First-principles data

Formula	Functional	Remark	Migration energy of the substitutional chlorine–molybdenum vacancy complex along [-111] [eV]	Migration energy of the substitutional chlorine–molybdenum vacancy complex along [2-57] [eV]	Chlorine interstitial or interstitialcy migration barrier in the [-111] direction [eV]	Chlorine interstitial or interstitialcy migration barrier in the [2-57] direction [eV]
Cl diffusion along the Σ13 (431)[-111] symmetric tilt grain boundary in bcc Mo	PBEsol	the same calculation in r2SCAN missed its lab check	1.70	2.07	0.76	2.47